Task: estimate the a mean-field microkinetic model on optB88-vdW//rev-vdW-DF2 (worse than guessing on published processes) result for Ru growth on Ru(0001) by thermal ALD, half-cycle A: Ru3(CO)12, half-cycle B: O3 (doses: 10 Pa for 2 s then 100 Pa for 10 s, with 5 s purges) (remark: this model missed its lab check; the model has no sink for the precursor's carbon, so any that stays limits growth).
Answer: lowest temperature of the ALD window (scanned from 50 to 400 °C) 75 °C

Q: What does a mean-field microkinetic model on rev-vdW-DF2 (worse than guessing on published processes) give for thermal ALD of Mo on Mo(110) from Mo(PhEt)2, then O3, then H2 (doses: 10 Pa for 2 s then 100 Pa for 10 s then 100 Pa for 10 s, with 5 s purges, PhEt: ethylbenzene) (remark: this model missed its lab check; the model has no sink for the precursor's carbon, so any that stays limits growth; saturation is unsure, as dense layers rebuild the surface; rests on which adsorbates are assumed to crowd each other; the precursor may go on decomposing, so the real window may end far lower; the film may be impure; by-products leave only because the model's crowding weakens their binding)?
A: The lowest temperature of the ALD window (scanned from 50 to 400 °C) is 350 °C.